{"formula": "Si: the Si(001) surface with 1 B, 1 Cl and 2 H added, structure c2870d", "xc": "PBEsol", "energy relative to the starting structure [eV]": -4.36}